r2SCAN+rVV10 run on hexagonal Pt2Ge (10-11)/hexagonal AlN (10-10) junction (remark: this method failed a lab check: work of separation) finished: ideal work of separation = 2.39 J/m^2
r2SCAN+rVV10 run on cubic CaS (100)/cubic InP (100) junction, lattice match 2 finished: ideal work of separation = 0.884 J/m^2, shortest nearest-neighbor distance across the interface = 2.92 Å, interface dipole potential = -1.28 eV